| Formula | System | Method | Remark | Result |
|---|---|---|---|---|
| gaseous H2Se | name: hydrogen selenide | binary-encounter-Bethe (BEB) theory on Hartree-Fock orbitals with an ωB97M-V threshold | not checked against measurements | peak total electron-impact ionization cross section 5.14 Å²; electron energy at the peak of the ionization cross section 58 eV |
| gaseous AsH2(NEtMe) | name: (ethylmethylamino)arsine | binary-encounter-Bethe (BEB) theory on Hartree-Fock orbitals with an ωB97M-V threshold | not checked against measurements | peak total electron-impact ionization cross section 15.0 Å²; electron energy at the peak of the ionization cross section 70 eV |
| gaseous FeCl2(CO) | name: carbonyldichloroiron | binary-encounter-Bethe (BEB) theory on Hartree-Fock orbitals with an ωB97M-V threshold | not checked against measurements; Hartree-Fock's electronic state may differ from DFT's | peak total electron-impact ionization cross section 11.8 Å²; electron energy at the peak of the ionization cross section 78 eV |
| gaseous PhNMe2 | name: N,N-dimethylaniline | binary-encounter-Bethe (BEB) theory on Hartree-Fock orbitals with an ωB97M-V threshold | - | peak total electron-impact ionization cross section 20.3 Å² |
| gaseous RuF2(CO)2 | name: dicarbonyldifluororuthenium | binary-encounter-Bethe (BEB) theory on Hartree-Fock orbitals with an ωB97M-V threshold | not checked against measurements; Hartree-Fock's electronic state may differ from DFT's; a ground state's spin is unsure | peak total electron-impact ionization cross section 11.0 Å²; electron energy at the peak of the ionization cross section 107 eV |
| gaseous Al(tBu)2 | name: bis(tert-butyl)aluminium | binary-encounter-Bethe (BEB) theory on Hartree-Fock orbitals with an ωB97M-V threshold | not checked against measurements | peak total electron-impact ionization cross section 25.1 Å²; electron energy at the peak of the ionization cross section 70 eV |
| gaseous NiCl2(AsH3) | name: (arsine)dichloronickel | binary-encounter-Bethe (BEB) theory on Hartree-Fock orbitals with an ωB97M-V threshold | not checked against measurements; its ionization threshold is unsure; Hartree-Fock's electronic state may differ from DFT's | peak total electron-impact ionization cross section 13.6 Å²; electron energy at the peak of the ionization cross section 71 eV |
| gaseous BMe2(AsH3) | name: (arsine)dimethylboron | binary-encounter-Bethe (BEB) theory on Hartree-Fock orbitals with an ωB97M-V threshold | not checked against measurements | peak total electron-impact ionization cross section 13.8 Å²; electron energy at the peak of the ionization cross section 64 eV |
| gaseous As(OH)3 | name: trihydroxyarsine | binary-encounter-Bethe (BEB) theory on Hartree-Fock orbitals with an ωB97M-V threshold | not checked against measurements | peak total electron-impact ionization cross section 8.13 Å²; electron energy at the peak of the ionization cross section 90 eV |
| gaseous HfMeF3 | name: trifluoro(methyl)hafnium | binary-encounter-Bethe (BEB) theory on Hartree-Fock orbitals with an ωB97M-V threshold | not checked against measurements; Hartree-Fock's electronic state may differ from DFT's | peak total electron-impact ionization cross section 8.84 Å²; electron energy at the peak of the ionization cross section 100 eV |
| gaseous SnF2(NH2) | name: amidodifluorotin | binary-encounter-Bethe (BEB) theory on Hartree-Fock orbitals with an ωB97M-V threshold | not checked against measurements | peak total electron-impact ionization cross section 7.32 Å²; electron energy at the peak of the ionization cross section 92 eV |
| gaseous MnMe | name: methylmanganese | binary-encounter-Bethe (BEB) theory on Hartree-Fock orbitals with an ωB97M-V threshold | not checked against measurements; Hartree-Fock's electronic state may differ from DFT's; a ground state's spin is unsure | peak total electron-impact ionization cross section 7.32 Å²; electron energy at the peak of the ionization cross section 64 eV |
| gaseous SO3 | name: sulfur trioxide | binary-encounter-Bethe (BEB) theory on Hartree-Fock orbitals with an ωB97M-V threshold | not checked against measurements | peak total electron-impact ionization cross section 5.69 Å²; electron energy at the peak of the ionization cross section 105 eV |
| gaseous W(CO)4(NH3) | name: amminetetracarbonyltungsten | binary-encounter-Bethe (BEB) theory on Hartree-Fock orbitals with an ωB97M-V threshold | not checked against measurements; Hartree-Fock's electronic state may differ from DFT's | peak total electron-impact ionization cross section 19.5 Å²; electron energy at the peak of the ionization cross section 83 eV |
| gaseous AlCl(OSiMe3) | name: chloro(trimethylsiloxo)aluminium | binary-encounter-Bethe (BEB) theory on Hartree-Fock orbitals with an ωB97M-V threshold | not checked against measurements | peak total electron-impact ionization cross section 18.7 Å²; electron energy at the peak of the ionization cross section 72 eV |
| gaseous GaH3(NCMe) | name: (acetonitrile)trihydridogallium | binary-encounter-Bethe (BEB) theory on Hartree-Fock orbitals with an ωB97M-V threshold | not checked against measurements | peak total electron-impact ionization cross section 10.3 Å²; electron energy at the peak of the ionization cross section 74 eV |